PET-OMat-S (machine-learned potential) gives Ce2MoO6 (I-42m) (remark: without LO-TO splitting) an ω_max(Γ) of 768 cm⁻¹. PBEsol gives Zn2Sn2P3Sb (C2) an E_f of -0.11 eV/atom.